Computed values

Compound; Space group; Case; Method; Remark; Result
Sr2CaMgCl8; No. 71; -; LDA; -; "hole eff. mass (directional harmonic avg.) 2.248 m₀; ω_max(Γ) of the simulation cell 294.7 cm-1"
Mg5Rh4In; P4/mmm; neutral In vacancy, 40-atom cell, from the pure elements; PET-OMat-S (machine-learned potential); -; energy of formation 0.85 eV
IrRh2Pt; No. 123; -; PET-OMAD-S (machine-learned potential); -; bulk modulus 308 GPa
Pb3Sn2Se5; -; (010) thin film, slab thickness ca. 9 Å, Miller indices {100} in the underlying cubic lattice, Zn substitution at the outermost Sn positions; r2SCAN; -; E_vac − E_VBM 4.63 eV
AgCu3Ni2Sn2; R-3m; (11-20) surface, 6.4 Å film; HSE06; doubtful; N(E) within ~0.2 eV of E_F 0.285 states/eV per atom
Ca3Au4Zn2In2; No. 164; neutral Zn(i) center, calculated in a cell of 33 atoms; r2SCAN+SOC; -; N(E) within ~0.4 eV of E_F 0.426 states/eV per atom
CuNi3V4O14; P1; -; PBEsol; doubtful; "modulus of rigidity (Hill average) 31.28 GPa; Young's modulus (Voigt–Reuss–Hill average) 84.65 GPa; ω_max(Γ) of the simulation cell 925.8 cm-1; maximum local spin moment 1.460 μB; alloy formation enthalpy from the C2/c parent compounds Cu2V2O7 and Ni2V2O7 -2.200 meV/atom; ν_VRH 0.353"
(10-10)-oriented YSc2Al6 surface; No. 191; slab thickness = 6.7 Å; r2SCAN; doubtful; N(E) within ~0.2 eV of E_F 0.640 states/eV per atom
(10-10)-oriented La3Pt2NiIn3 surface; No. 189; slab thickness = 6.6 Å; HSE06; -; workfunction 2.60 eV
Ta2V3Ni; No. 166; neutral Va(V) center, calculated in a cell of 24 atoms; r2SCAN; -; N(E) within ~0.4 eV of E_F 1.087 states/eV per atom
Rh2Co4Pt; R3m; (11-20) surface, 6.5 Å film; r2SCAN; -; workfunction 4.55 eV
Ga2AlAs3; P21; -; PBE0; -; "theoretical largest energy gap near the Fermi level 2.496 eV; theoretical occupied-unoccupied gap 2.496 eV"
TaSn2S2Se4; P3m1; neutral Se vacancy (site 3 of 4), 36-atom cell; HISS; -; N(E) within ~0.4 eV of E_F 0.197 states/eV per atom
TiVNi2SiGe3; No. 12; -; LDA; -; N(E) within ~0.4 eV of E_F 0.653 states/eV per atom
CsCuAs; No. 12; neutral Cu(As) center, calculated in a cell of 36 atoms; r2SCAN+SOC; -; N(E) within ~0.4 eV of E_F 0.555 states/eV per atom
ordered Sr2CuO2Br0.5Cl0.5I; No. 38; -; BEEF-vdW; doubtful: it includes the strain energy of another functional's geometry; alloy formation enthalpy from the I4mm parent compounds Sr2CuO2ClI and Sr2CuO2BrI 0.620 meV/atom
ordered Nb3Se0.75S0.25; No. 202; -; GFN1-xTB (tight binding); -; mean atomic volume 19.4 Å3/atom
(100)-oriented BaZn2Al5 surface; No. 71; slab thickness = 8.5 Å; PBEsol; -; surface formation energy 0.79 J m-2
MgCoGa2; -; (010) thin film, approximately 7 Å thick, indexed in the ordered unit cell, with Al on the outermost Ga sites; r2SCAN; -; workfunction 4.44 eV
HfTaTi2Se8; No. 8; -; rVV10; -; E_f -1.03 eV atom⁻¹
(010)-oriented VGaO3 surface; No. 63; slab thickness = 18.1 Å; PBEsol; not the ground state; surface formation energy 0.94 J m-2
(101)-oriented Zr4Ag surface; No. 87; slab thickness = 7.1 Å; r2SCAN; -; workfunction 3.32 eV
(010)-oriented Y6As5Bi surface; No. 12; slab thickness = 12.4 Å; optB88-vdW; doubtful: it includes the strain energy of another functional's geometry; surface formation energy 1.57 J m-2
thallium(I) triiodide (TlI3); No. 62; (010) face, slab thickness = 12.4 Å; r2SCAN+SOC; doubtful: it includes the strain energy of another functional's geometry; surface formation energy 0.07 J m-2
MgPb2SnSe2S2; No. 11; -; PET-OMat-S (machine-learned potential); -; mean atomic volume 25.8 Å3/atom
2H-vanadium disulfide; No. 194; 2D form, 1 ML; r2SCAN+rVV10; -; E_vac − E_VBM 6.28 eV
sodium thiocarbonate (Na2CS3); No. 15; -; r2SCAN; -; "lattice parameter a 10.00 Å; b-axis lattice constant 6.329 Å; lattice parameter c 8.515 Å"
MoSeTe; -; P substituting for Te in a sheet, 1 in 12; PBEsol; -; "net spin magnetisation per cell 1 μB; maximum local spin moment 0.225 μB"
HfTiMoNi; -; (110) thin film, ~9 Å thick; PBEsol; -; N(E) within ~0.2 eV of E_F 0.865 states/eV per atom
AgCrTe2; R-3m; (11-20) surface, 3.9 Å film; r2SCAN+SOC; -; surface formation energy 0.36 J m-2
ordered GaTe0.5S0.5; No. 12; 2D form, 1 ML; HSE06+BSE; -; binding energy E_bind of the lowest momentum-direct exciton 0.531 eV
(001)-oriented MoPt2 surface; No. 71; slab thickness = 4.1 Å; PBEsol; -; surface formation energy 2.83 J m-2